{"compound": "rhombohedral Rh₂AlGa", "space_group": "R-3m", "system": "(4,4) superlattice", "method": "r²SCAN", "volume [Å³ per atom]": 13.4}